First-principles data

| Formula | Space group | System | Theory | Remark | Result | experiment |
|---|---|---|---|---|---|---|
| Zr<sub>3</sub>Ta<sub>4</sub>C<sub>7</sub> | R3m, no. 160 | biaxially strained by -3% in the (0001) plane | r²SCAN | - | near-Fermi-level density of states (DOS, window half-width ≈ 0.4 eV) 0.250 states/eV per atom; strain energy per atom 42.92 meV per atom; average in-plane stress (tensile positive) -19.99 GPa | - |
| Mg<sub>3</sub>Hg<sub>4</sub>Se<sub>7</sub> | R3m, no. 160 | - | PBEsol | - | lowest zone-center optical phonon frequency (negative if imaginary) 15.46 cm^-1 | - |
| Pb<sub>4</sub>SSe<sub>2</sub>Te | Cccm, no. 66 | - | r²SCAN | - | E<sub>f</sub> -0.61 eV per atom | - |
| Fe<sub>2</sub>Pt | Fd-3m, no. 227 | moments aligned in the same direction | HSE06 | - | maximum local spin moment 2.954 μ_B | - |
| C<sub>2</sub>H<sub>3</sub>InClN | P2<sub>1</sub>/m, no. 11 | P = 0.5 GPa | TPSS | - | CBM effective mass 0.11 m_e | - |
| Sr<sub>3</sub>Mn<sub>2</sub>FeO<sub>9</sub> | P3m1, no. 156 | - | HSE06 | - | maximum local spin moment 3.628 μ_B | - |
| tungsten carbide (WC) | P4/nmm, no. 129 | - | RPA@r2SCAN | - | E<sub>f</sub> 0.22 eV per atom | WC (P-6m2): formation enthalpy -38.09 kJ/mol (298 K) |
| WC-type molybdenum mononitride | P-6m2, no. 187 | - | LDA | - | elastic stiffness coefficient c<sub>13</sub> 253.9 GPa; elastic stiffness coefficient c<sub>33</sub> 815.5 GPa; elastic stiffness coefficient c<sub>44</sub> 143.3 GPa; Poisson's ratio (Voigt–Reuss–Hill average) 0.288; longitudinal sound speed in the polycrystalline material 8.395 km s⁻¹; polycrystalline shear wave velocity 4.578 km s⁻¹ | - |
| Ba<sub>5</sub>Hf<sub>4</sub>O<sub>13</sub> | I4/mmm, no. 139 | +2% uniaxial strain parallel to [001] | r²SCAN | - | hole eff. mass (directional harmonic avg.) 1.601 m_e; strain energy per atom 3.974 meV per atom; uniaxial tensile stress (negative in compression) 4.250 GPa | - |
| Ti<sub>3</sub>TaTl<sub>2</sub>C<sub>2</sub> | P3m1, no. 156 | P = 6 GPa | r2SCAN+SOC | - | near-Fermi-level density of states (DOS, window half-width ≈ 0.2 eV) 0.318 states/eV per atom | - |
| SrTa2O6 | P-31m | - | GLLB-SC | - | CBM effective mass 1.96 m_e | - |
| Au2SnBi | Cm | - | LDA | doubtful | near-Fermi-level density of states (DOS, window half-width ≈ 0.4 eV) 0.386 states/eV per atom | - |
| Ti<sub>2</sub>VPtN | P4/mmm, no. 123 | - | PET-OMAD-S (machine-learned potential) | - | volume 12.7 A^3/atom | - |
| Cd<sub>2</sub>HgS<sub>3</sub> | Cc, no. 9 | - | Stillinger-Weber (force field) | - | volume 24.9 A^3/atom | - |
| Ba2ScTaO6 | P4/mmm | -0.5% uniaxial strain along [001] | PBEsol | without LO-TO splitting | ω<sub>max</sub>(Γ) 763 cm^-1 | - |
| PbMg<sub>7</sub>S<sub>6</sub>Se<sub>2</sub> | P3m1, no. 156 | - | PBEsol | - | calculated direct band gap 1.891 eV | - |
| KScTe4 | P4/nbm | - | r²SCAN | without LO-TO splitting | ω<sub>max</sub>(Γ) 211 cm^-1 | - |
| IBrCl<sub>2</sub> | P-1, no. 2 | - | PET-MAD-S 1.6+D3(BJ) (machine-learned potential) | without LO-TO splitting | ω<sub>max</sub>(Γ) 307 cm^-1 | - |
| TiTa<sub>5</sub>Ge<sub>3</sub> | R3, no. 146 | - | PBEsol | - | near-Fermi-level density of states (DOS, window half-width ≈ 0.2 eV) 0.478 states/eV per atom | - |
| HfTiGe<sub>2</sub>O<sub>8</sub> | I-4, no. 82 | biaxially strained by +1.6% in the (001) plane | r²SCAN | - | volume 10.1 A^3/atom | - |
| Ba2Pt3AuSn4 | P-4m2 | - | r2SCAN+D3(BJ)+SOC | - | volume 24.2 A^3/atom | - |
| BaMg<sub>6</sub>Ag<sub>4</sub> | P-6m2, no. 187 | - | HSE06 | doubtful: it includes the strain energy of another functional's geometry | E<sub>f</sub> -0.18 eV per atom | - |
| Pb<sub>2</sub>HgS<sub>2</sub>Cl<sub>2</sub> | C2/m, no. 12 | biaxially strained by +2% in the (001) plane | r²SCAN | - | CBM effective mass 0.54 m_e | - |
| LaAg<sub>2</sub>O<sub>4</sub> | I4<sub>1</sub>/a, no. 88 | biaxially strained by -0.75% in the (001) plane | HSE06 | - | calculated bandgap energy 0.00 eV | - |
| KAg<sub>3</sub>ZrSe<sub>2</sub>S<sub>2</sub> | Cmm2, no. 35 | (001) biaxial strain, ε<sub>∥</sub> = +3%, ε<sub>⊥</sub> = 0 | HSE06 | - | CBM effective mass 0.34 m_e | - |
| Ca<sub>2</sub>Ir<sub>2</sub>Al | Immm, no. 71 | +0.75% uniaxial strain parallel to [001] | PBEsol | - | near-Fermi-level density of states (DOS, window half-width ≈ 0.2 eV) 0.456 states/eV per atom; strain energy per atom 0.365 meV per atom; uniaxial tensile stress (negative in compression) 0.784 GPa | - |
| MoCr2Ge | Ama2 | -2% biaxial strain in the (010) plane | MACE-MPA-0 (machine-learned potential) | - | volume 13.0 A^3/atom | - |
| Co<sub>6</sub>NiGe<sub>4</sub> | P3m1, no. 156 | - | HSE06 | - | magnetic moment 0.75 Bohr magnetons per atom | - |
| ordered FeAl<sub>1.5</sub>Ga<sub>0.5</sub> | C2, no. 5 | - | PBEsol | - | volume 12.7 A^3/atom | - |
| CuRu<sub>4</sub>Ni<sub>3</sub> | P2/m, no. 10 | - | PBEsol | - | E<sub>f</sub> 0.19 eV per atom | - |
| In<sub>2</sub>Sb<sub>2</sub>Se<sub>3</sub>Te<sub>3</sub> | P2/m, no. 10 | - | r2SCAN+D4 | doubtful: it includes the strain energy of another functional's geometry | E<sub>f</sub> -0.33 eV per atom | - |
| BiAs<sub>2</sub>PSe<sub>2</sub>Te<sub>4</sub> | Pm, no. 6 | - | r2SCAN+rVV10 | - | density 6.234 g/cm3; average nearest-neighbor distance ⟨d<sub>NN</sub>⟩ 2.673 angstrom; unit-cell edge length a 7.176 angstrom; b lattice parameter 4.004 angstrom; unit-cell edge length c 19.79 angstrom; lattice angle β of the conventional cell 97.47 deg | - |